DFT results

Within DFT-PBEsol, InAlMg5Ca in C2/c is found to have a formation enthalpy of -0.12 eV per atom.

Within hybrid DFT (HSE06), CrZr2N3 in Immm (remark: doubtful: it includes the strain energy of another functional's geometry) is found to have a formation enthalpy of -1.41 eV per atom.

Mo2AsP2 in Cm was studied in PET-MAD-S 1.6 (machine-learned potential), where its formation enthalpy equals -0.46 eV per atom.

SrTl2O2 in R-3m was studied in vdW-DF-cx, where its formation enthalpy equals -1.69 eV per atom.

AlNbO4 (aluminum niobate) in I4_1md was studied in DFT-PBEsol, where its formation enthalpy equals -2.84 eV per atom.

HfZr2Se3Te2S in Cm was studied in rev-vdW-DF2, where its formation enthalpy equals -1.24 eV per atom.

Na5H4F in C2/m was studied in DFT (r2SCAN), where its formation enthalpy equals -0.82 eV per atom.

Pd2PtSn2 in Cmc21 was studied in r2SCAN-L (remark: doubtful: it includes the strain energy of another functional's geometry), where its formation enthalpy equals -0.44 eV per atom.

Sc3InAl4N8 in Pm was studied in MACE-MPA-0 (machine-learned potential), where its formation enthalpy equals -1.30 eV per atom.

AlMo2C in R3m was studied in DFT (LDA) (remark: doubtful: it includes the strain energy of another functional's geometry), where its formation enthalpy equals -0.18 eV per atom.

Within LAK, Y2Al3S6 in C2 (remark: doubtful: it includes the strain energy of another functional's geometry) is found to have a formation enthalpy of -1.34 eV per atom.

Fe4VTa3P4 in Pm was studied in DFT-PBEsol, where its formation enthalpy equals -0.95 eV per atom.

Al4Co2Ir in R-3m was studied in DFT-PBEsol, where its formation enthalpy equals -0.57 eV per atom.

Within DFT-PBEsol, Bi2ZnSrBa in Cmc2_1 is found to have a formation enthalpy of -0.74 eV per atom.

Within r2SCAN+D3(BJ), AgSbS3 in C2/m (remark: doubtful: it includes the strain energy of another functional's geometry) is found to have a formation enthalpy of -0.19 eV per atom.

BiInCuCo in Pmc2_1 was studied in BEEF-vdW (remark: doubtful: it includes the strain energy of another functional's geometry), where its formation enthalpy equals 0.25 eV per atom.

Within rev-vdW-DF2, GaAlIn6Ba in P4mm (remark: doubtful: it includes the strain energy of another functional's geometry) is found to have a formation enthalpy of -0.14 eV per atom.

Be3Ba3As2PH3 in R3 was studied in vdW-DF-cx (remark: doubtful: it includes the strain energy of another functional's geometry), where its formation enthalpy equals -0.77 eV per atom.

Within DFT (r2SCAN), InKBr3 in R3 is found to have a formation enthalpy of -1.46 eV per atom.

ordered Hg0.5Zn0.5Se in I-42d was studied in WC, where its formation enthalpy equals -0.43 eV per atom.

BaCa4Te5 in C2/m was studied in PET-OMat-S (machine-learned potential), where its formation enthalpy equals -1.66 eV per atom.

α-technetium trichloride was studied in DFT (LDA) (remark: doubtful: it includes the strain energy of another functional's geometry), where its formation enthalpy equals -0.95 eV per atom.

Fe2VTaP2 in Pmn2_1 was studied in PET-OMat-S (machine-learned potential), where its formation enthalpy equals -0.81 eV per atom.

SnTe5 in P2/m was studied in DFT (LDA) (remark: doubtful: it includes the strain energy of another functional's geometry), where its formation enthalpy equals -0.05 eV per atom.

Within DFT-PBEsol, SnBaS3 in C2/m is found to have a formation enthalpy of -1.12 eV per atom.

Within DFT (LDA), Sn2CuZnO6 in R3 (remark: doubtful: it includes the strain energy of another functional's geometry) is found to have a formation enthalpy of -1.59 eV per atom.

Within AM05, SnSi in P63/mmc (remark: doubtful: it includes the strain energy of another functional's geometry) is found to have a formation enthalpy of 0.11 eV per atom.

AlTi4Sb in C2/m was studied in vdW-DF2 (remark: doubtful: it includes the strain energy of another functional's geometry), where its formation enthalpy equals -0.20 eV per atom.

Within hybrid DFT (HSE06), MgCd4O5 in I-4 (remark: doubtful: it includes the strain energy of another functional's geometry) is found to have a formation enthalpy of -1.36 eV per atom.

Ga2Al5N7 in C2/m was studied in DFT-PBEsol, where its formation enthalpy equals -1.00 eV per atom.

Within WC, Mg2Ag2BiSb in Imma (remark: doubtful: it includes the strain energy of another functional's geometry) is found to have a formation enthalpy of -0.18 eV per atom.

Within hybrid DFT (HSE06), HfTe4 in P4/mcc is found to have a formation enthalpy of -0.61 eV per atom.